First-principles data

Within rev-vdW-DF2, the elementary step cyclo[CH₂CH₂CH₂CH₂CH]* → cyclo[CH₂CH₂CH₂CHCH]* + H* over Si-terminated IrSi(011) (lattice parameters b < a < c) is found to have a C-H bond length in the transition state (breaking bond) of 1.82 Å, an abs(ν_imag) at the TS, rigid slab of 252 cm^-1, a Bader charge on the adsorbate in the transition state (net) of -0.32 e and a zero-point energy correction to the forward activation energy of -0.17 eV.
Within scalar-relativistic ωB97M-V, an isolated pair of neutral Rb and W atoms (lowest electronic state found, head-on collision, by centre-of-mass energy) (remark: not checked against measurements) is found to have a closest-approach distance at 300 eV of 0.938 Å, a closest-approach distance at 1000 eV of 0.691 Å and a closest-approach distance at 3000 eV of 0.510 Å.